Computed values

PBE+D3 predicts that tetragonal CsAgPb2Br6 (P4/mmm) has a mean electron effective mass of 0.53 m_e. mBJ predicts that Pb3Ta2O8 (C2) has a mean electron effective mass of 0.88 m_e. PBE gives SbP4TaO10 (Pc) (-1.5% biaxial strain in the (010) plane, other dimensions held) a mean electron effective mass of 1.92 m_e. PBEsol+D3(BJ) gives orthorhombic CdInGaS4 (P222) a mean electron effective mass of 0.21 m_e.